First-principles data

[r²SCAN] YbI2 (Pnnm): median optical transition energy = 7.333 eV
[LAK] ClN3Pb (P21/m): median optical transition energy = 5.965 eV
[r²SCAN] quartz (silicon dioxide) (P3221): median optical transition energy = 14.30 eV
[mBJ] Ag2GeHgTe4 (Pmn21): median optical transition energy = 3.353 eV
[r²SCAN] LaY5Sc2O12 (P1), at 3 GPa: median optical transition energy = 9.273 eV
[r²SCAN] Ba2MgSeO6 (Fm-3m), +2.4% biaxial strain in the (001) plane: median optical transition energy = 9.783 eV, energy difference ΔE with respect to the unstrained lattice = 7.797 meV/atom, half-trace of the in-plane stress tensor (compression negative) = 4.208 GPa
[r2SCAN+D3(BJ)] sodium hydroselenide (P4mm): median optical transition energy = 7.225 eV, E − E(P4/nmm) = 62.02 meV/atom
[r²SCAN] Sc2In2As3F3 (C2), on the lattice of Sc2In2P3F3: median optical transition energy = 3.097 eV
[TASK] strontia (P63/mmc): median optical transition energy = 10.67 eV
[TASK] Mg3Nb2O8 (C2/m), ε_[100] = -3%, uniaxial: median optical transition energy = 9.632 eV
[GGA-PBEsol] Rb2NaCoH6 (P-3m1), +2.4% shear strain between [0001] and [1-100]: median optical transition energy = 5.805 eV, energy difference ΔE with respect to the unstrained lattice = 0.141 meV/atom, τ = 0.107 GPa
[HSE06+BSE] delafossite silver aluminum oxide (R-3m), uniaxial [11-20] strain of +1.5%, laterally clamped: median optical transition energy = 5.285 eV
[r²SCAN] calcium molybdenum oxide (P4/nbm): median optical transition energy = 7.690 eV
[r²SCAN] Be6CdHgSe8 (F-43m), at the lattice parameters of Be6CdHgS8: median optical transition energy = 6.785 eV
[r²SCAN] CaSe4Sr (P4/nbm), at the lattice parameters of SrCaTe4: median optical transition energy = 5.022 eV
[r²SCAN] MgCdSe2 (Amm2), +1% biaxial strain in the (100) plane: median optical transition energy = 6.024 eV, energy difference ΔE with respect to the unstrained lattice = 0.468 meV/atom, half-trace of the in-plane stress tensor (compression negative) = 0.357 GPa
[r²SCAN] zinc indate (Cmcm): median optical transition energy = 7.842 eV
[OFR2] AuCl3 (P21/c), +1.5% shear strain between [001] and [010]: median optical transition energy = 4.154 eV
[r²SCAN] ScB3N4 (Amm2), Ima2 order: median optical transition energy = 6.332 eV
[revTPSS] Pb3SeTe2 (I4/mmm): median optical transition energy = 2.209 eV
[rev-vdW-DF2] HfS6Zr (Pm): median optical transition energy = 4.950 eV
[r²SCAN] Cu3La3Sb4 (I-43d), (110) plane strained biaxially by +1.5%: median optical transition energy = 2.374 eV, energy difference ΔE with respect to the unstrained lattice = 4.900 meV/atom, half-trace of the in-plane stress tensor (compression negative) = 2.194 GPa
[r²SCAN] KNaRbSb (P63mc): median optical transition energy = 3.215 eV
[TASK] magnesium metasilicate ilmenite, (11-20) plane strained biaxially by +3%: median optical transition energy = 15.97 eV
[r2SCAN0] tetragonal BIT, at 2.5 gigapascals (remark: doubtful: the result may have an error that comes from the set-up or the analysis): median optical transition energy = 8.543 eV
[GGA-PBEsol] As4GeS8 (F-43m), at 4.5 gigapascals: median optical transition energy = 3.503 eV
[rev-vdW-DF2] lead(II) metasilicate (Pmmn): median optical transition energy = 6.911 eV
[mTASK] MoSe2 (P-6m2), at 1 GPa: median optical transition energy = 4.427 eV
[mBJ] Al2As3In (Cm), ordered Imm2 structure: median optical transition energy = 4.673 eV
[r²SCAN] CsLi3Ta4S12 (Im-3): median optical transition energy = 1.337 eV
[mTASK] AsBaO8PSr2 (R3m): median optical transition energy = 14.05 eV
[GGA-PBEsol] c-boron nitride: median optical transition energy = 12.18 eV